First-principles data

Within HSE06, triclinic ZnInGaSe$_3$Te (P1) (uniaxial strain ε = +1.2% along [100]) is found to have a d$_{max}$ from Se to its first coordination shell of 2.616 Å and an avg. transverse strain ε$_T$ of -0.414 %.
tetragonal Ti$_6$IrCo (I4/mmm) was studied in BEEF-vdW, where its density of states within about 0.2 eV of the Fermi energy equals 1.198 states/eV per atom, its degree of spin polarisation around E$_F$ equals -0.22 % and its highest spin moment of any atom equals 0.972 μB.